Computed values

With PET-MAD-S 1.6 (machine-learned potential), we obtain for Al2Ga3InN6 (space group Cm, #8) (+1% biaxial strain in the (001) plane) an energy relative to the unstrained cell of 2.438 meV/atom and a mean in-plane stress, positive in tension of 3.343 GPa.
Calculations on PdNiSi (space group P-62m) (+4.5% uniaxial strain along [0001], other dimensions held) with PET-OMat-S (machine-learned potential) yield an energy relative to the unstrained cell of 15.93 meV/atom and a uniaxial stress, positive in tension of 8.728 GPa.
With PBE, we obtain for ordered V3Ge0.5Si0.5 (space group Pm-3, #200) (+2.4% uniaxial strain along [001], other dimensions held) (remark: doubtful) an energy relative to the unstrained cell of 5.801 meV/atom.
Calculations on ordered In0.5Al0.5N (space group P3m1, #156) (+0.5% biaxial strain in the (0001) plane) with revPBE yield an energy relative to the unstrained cell of 0.590 meV/atom and a mean in-plane stress, positive in tension of 1.377 GPa.
Calculations on Cs4Au6S5 (space group P31m) (-0.5% uniaxial strain along [11-20]) with PBEsol yield an energy relative to the unstrained cell of 0.027 meV/atom and a uniaxial stress, positive in tension of -0.047 GPa.
Calculations on NbO8Ru3 (space group Cmmm, #65) (+2% biaxial strain in the (100) plane, other dimensions held) with PBE (remark: doubtful) yield an energy relative to the unstrained cell of 14.46 meV/atom.
With GFN1-xTB (tight binding), we obtain for B2NP (space group R3m, #160) (+0.75% biaxial strain in the (0001) plane) an energy relative to the unstrained cell of 1.427 meV/atom and a mean in-plane stress, positive in tension of 3.363 GPa.
With MACE-MPA-0 (machine-learned potential), we obtain for CdPb2Sn3Te6 (space group P4/mmm, #123) (-0.5% uniaxial strain along [110]) an energy relative to the unstrained cell of 0.218 meV/atom and a uniaxial stress, positive in tension of -0.429 GPa.
Calculations on AsAu2O8P (space group C2, #5) (+1.5% biaxial strain in the (001) plane, other dimensions held) with SevenNet-l3i5 (machine-learned potential) yield an energy relative to the unstrained cell of 1.397 meV/atom and a mean in-plane stress, positive in tension of 0.922 GPa.
With PBEsol, we obtain for NbO5Ta (space group P21/m, #11) (-3.6% uniaxial strain along [010]) an energy relative to the unstrained cell of 14.07 meV/atom and a uniaxial stress, positive in tension of -8.667 GPa.
With LAK, we obtain for body-centered tetragonal Sn (space group I4/mmm, #139) (-2.4% biaxial strain in the (110) plane) (remark: doubtful) an energy relative to the unstrained cell of 3.167 meV/atom.
With MACE-MPA-0 (machine-learned potential), we obtain for CdLiO4P (space group I-4, #82) (-1.6% biaxial strain in the (110) plane) an energy relative to the unstrained cell of 1.777 meV/atom and a mean in-plane stress, positive in tension of -1.298 GPa.
With PBE, we obtain for AlGa5N6 (space group P3m1, #156) (-2.4% biaxial strain in the (10-10) plane) an energy relative to the unstrained cell of 15.85 meV/atom and a mean in-plane stress, positive in tension of -9.345 GPa.
With GFN1-xTB (tight binding), we obtain for CN4Ti4V (space group Immm, #71) (-1% biaxial strain in the (001) plane) an energy relative to the unstrained cell of 2.234 meV/atom and a mean in-plane stress, positive in tension of -4.489 GPa.
With PET-OMat-S (machine-learned potential), we obtain for Co6Cu5Ru3 (space group P3m1, #156) (-0.5% uniaxial strain along [0001]) an energy relative to the unstrained cell of 0.243 meV/atom and a uniaxial stress, positive in tension of -1.307 GPa.
Calculations on rocksalt InN (space group Fm-3m, #225) (+2.25% shear strain between [110] and [001]) with SCAN yield an energy relative to the unstrained cell of 2.512 meV/atom and a shear stress of 2.793 GPa.
With CHGNet 0.3.0 (machine-learned potential), we obtain for AlB7N8 (space group Cm, #8) (+3% biaxial strain in the (001) plane) an energy relative to the unstrained cell of 19.96 meV/atom and a mean in-plane stress, positive in tension of 16.29 GPa.
Calculations on ThRh2Si2 (space group I4/mmm) (+1.2% biaxial strain in the (100) plane) with PET-OMat-S (machine-learned potential) yield an energy relative to the unstrained cell of 3.799 meV/atom and a mean in-plane stress, positive in tension of 2.886 GPa.
With PBE, we obtain for AlBiGaSb (space group P3m1, #156) (+0.75% biaxial strain in the (0001) plane) an energy relative to the unstrained cell of 0.991 meV/atom and a mean in-plane stress, positive in tension of 0.706 GPa.
Calculations on FeMnP2 (space group Pmn21, #31) (+2.25% shear strain between [001] and [100]) with PET-OMat-S (machine-learned potential) yield an energy relative to the unstrained cell of 2.408 meV/atom and a shear stress of 3.049 GPa.
Calculations on ordered AlAs0.5Sb0.5 (space group R3m, #160) (+1.5% biaxial strain in the (0001) plane) with PBE yield an energy relative to the unstrained cell of 4.347 meV/atom and a mean in-plane stress, positive in tension of 1.738 GPa.
Calculations on BrMg2P (space group R3m, #160) (-3% biaxial strain in the (11-20) plane, other dimensions held) with SevenNet-0 (machine-learned potential) yield an energy relative to the unstrained cell of 9.375 meV/atom and a mean in-plane stress, positive in tension of -1.967 GPa.
With PET-OMat-S (machine-learned potential), we obtain for TiNb2CN2 (space group I4mm) (+6.75% shear strain between [001] and [100]) an energy relative to the unstrained cell of 17.16 meV/atom and a shear stress of 7.501 GPa.
Calculations on a 2D sheet of SSb2Te2 (+2.25% biaxial strain in its plane) with PBE+D2 yield an energy relative to the unstrained cell of 8.245 meV/atom and a mean in-plane stress, positive in tension of 1.904 N/m.
Calculations on C15 Ir2Sr (+2% biaxial strain in the (001) plane) with MACE-MPA-0 (machine-learned potential) yield an energy relative to the unstrained cell of 9.858 meV/atom and a mean in-plane stress, positive in tension of 3.957 GPa.
Calculations on FeNi (space group P4/nmm, #129) (-2% biaxial strain in the (110) plane) with PET-OMat-S (machine-learned potential) yield an energy relative to the unstrained cell of 3.394 meV/atom and a mean in-plane stress, positive in tension of -2.663 GPa.
Calculations on O13Ta6 (space group C2/m, #12) (+2.4% biaxial strain in the (001) plane, other dimensions held) with PBE (remark: doubtful) yield an energy relative to the unstrained cell of 20.24 meV/atom.
Calculations on AuCu3Sn4 (space group P2/m, #10) (+1.6% biaxial strain in the (001) plane) with SevenNet-0 (machine-learned potential) yield an energy relative to the unstrained cell of 2.432 meV/atom and a mean in-plane stress, positive in tension of 1.110 GPa.
With PBEsol, we obtain for Bi2KLiO6 (space group R32, #155) (-3% uniaxial strain along [1-100], other dimensions held) an energy relative to the unstrained cell of -7.705 meV/atom and a uniaxial stress, positive in tension of -4.356 GPa.
With PBE, we obtain for Mg3ZnSi2O8 (space group R-3m) (+0.8% biaxial strain in the (0001) plane) an energy relative to the unstrained cell of 1.280 meV/atom and a mean in-plane stress, positive in tension of 2.914 GPa.
With PET-OMat-S (machine-learned potential), we obtain for PdPb2 (space group I4/mcm) (+0.5% biaxial strain in the (001) plane) an energy relative to the unstrained cell of 0.336 meV/atom and a mean in-plane stress, positive in tension of 0.421 GPa.
Calculations on ordered Sn0.3Ge0.3Si0.4 (space group Imm2, #44) (+1.5% biaxial strain in the (001) plane) with GFN1-xTB (tight binding) yield an energy relative to the unstrained cell of 3.099 meV/atom and a mean in-plane stress, positive in tension of 1.298 GPa.